First-principles data

SSeSn (space group No. 156), Br substituting for S (site 1 of 5), 20% Br substitution by DFT-LDA → computed energy gap between occupied and unoccupied states 0.000 eV